formula; case; method; average ruthenium–chlorine bond length [angstrom]; average ruthenium–carbon bond length [angstrom]; intermolecular d_min(O···H) [angstrom]; nearest H–H distance between neighbouring molecules [angstrom]; nearest C–C distance between neighbouring molecules [angstrom]; intermolecular d_min(Ru···C) [angstrom]
solid Ru(C5Me5)(CO)2Cl; molecular solid, space group P1̄, 2 f.u. per primitive cell, ordered approximation to the disordered crystal; rev-vdW-DF2; 2.437; 2.152; 2.40; 2.24; 3.38; 4.37